BaNd2S4 (barium neodymium sulfide) (space group I-42d) | HSE06 (remark: 4f levels left out) | calculated least direct gap 2.92 eV | calculated band gap with spin-orbit coupling 2.75 eV
TlCdI3 (thallium cadmium iodide) (space group Pnma) | r2SCAN+rVV10, averaged at 300 K | mean hole mass 1.01 mₑ
CsHoZnSe3 (cesium holmium zinc selenide) (space group Cmcm) | HSE06 | density 5.43 g/cm³ | energy above competing phases -34 meV/atom; vs experiment: density 5.604 g/cm³ (orthorhombic, 153 K, X-ray density from lattice parameters)
CdGe2O5 (space group Cmcm) | HSE06 | calculated band gap 3.2 eV
CaMo2O4 (calcium molybdenum oxide) (space group I-4m2) | r2SCANh | calculated least direct gap 2.04 eV | calculated band gap with spin-orbit coupling 1.93 eV | density 5.89 g/cm³ | energy above competing phases 129 meV/atom
Hf(CN2)2 (space group Pbcn) | r2SCANh | volume 16 Å³/atom
Sc-Ru-Sn compound ScRuSn (space group I4/mmm) | r2SCAN | density 7.20 g/cm³ | energy above competing phases -69 meV/atom | cohesive energy 5.19 eV/atom | states at Fermi level 0.27 per eV per atom
famatinite-type In3GaAs4, (102) facet | RPBE (remark: relaxed again to a volume 9% larger than its try's) | adsorption energy of H by RPBE 0.61 eV